Computed values

TM gives Ge at the Li position (Ge_Li) in hexagonal lithium niobite (LiNbO2) (space group P6_3/mmc) (substitution level 1/8) (remark: doubtful: it includes the strain energy of another functional's geometry) a substitution energy of 6.6 eV.

DFT-PBEsol gives CaAuZn3 (space group Cmcm) a density of states within about 0.2 eV of the Fermi level of 0.425 states/eV per atom.

DFT-PBEsol predicts that monoclinic Ti3Ta2C4 (space group C2/m) has an elastic Debye temperature of 609.0 K.

TASK predicts that Bi at the S position (Bi_S) (next to 1 Cd and 3 Mg) in triclinic Mg3Cd4S4Se3 (space group P1) (substitution level 1/8) has a net spin moment of the cell of 0.992 μB and a largest spin moment on one atom of 0.389 μB.

DFT-HSE06 gives monoclinic Ti3SiO8 (space group P2/m) a calculated widest gap near the Fermi level of 3.079 eV and a calculated gap between filled and empty levels of 3.079 eV.

DFT-r2SCAN predicts that Sn at the Ti position (Sn_Ti) in hexagonal Hf5TiN6 (space group P-6m2) (substitution level 1/4) has a density of states within about 0.4 eV of the Fermi level of 0.264 states/eV per atom.

EV93 gives a two-dimensional (2D) nanosheet of orthorhombic ScSeCl (space group Pmmn) (1 monolayer) a mean electron effective mass of 1.11 m_e.

HSE06+D3(BJ) gives Te at the S position (Te_S) (site 1 of 4) in 6R-tantalum disulfide (substitution level 1/16) (remark: doubtful: the cells may differ in a second way, such as a distortion that only some of them made, so their differences needn't come from the stated change) a density of states within about 0.4 eV of the Fermi level of 0.355 states/eV per atom.